DFT results

Task: estimate the r2SCAN+rVV10 result for K2CuFeBr6 (space group P21/c).
Answer: density 4.21 g/cm³, energy above competing phases 25 meV/atom and cohesive energy 3.12 eV/atom

Task: estimate the r2SCAN+rVV10 result for CrIn2Br4 (space group Cmce, no. 64).
Answer: density 4.60 g/cm³, energy above competing phases 47 meV/atom and cohesive energy 2.94 eV/atom

Q: What does r2SCAN+U give for CrFe2O3F3 (space group R-3, no. 148)?
A: The density is 4.32 g/cm³.

Q: What does r2SCAN+rVV10 give for Tl6SBr4 (space group P4/mnc, no. 128)?
A: The density is 7.55 g/cm³, the energy above competing phases is -12 meV/atom and the cohesive energy is 2.92 eV/atom.